- wurtzite AlN in P63mc, Zn on Al's site next to Zn on Al's site, charge 0, spin 1, about Cs symmetry: DD-PBE0 on HSE06 geometries (remark: sensitive to the k-mesh) total net spin on aluminum atoms 0.01 electrons, total net spin on nitrogen atoms 1.89 electrons, total net spin on zinc atoms 0.10 electrons
- alpha-Al$_{2}$O$_{3}$, substitutional Se impurity at the O site, charge +1, spin 1/2, about C2 symmetry: DD-PBE0 on HSE06 geometries (remark: this charge is never the stable one) total net spin on aluminum atoms 0.05 electrons, total net spin on oxygen atoms 0.33 electrons, total net spin on selenium atoms 0.62 electrons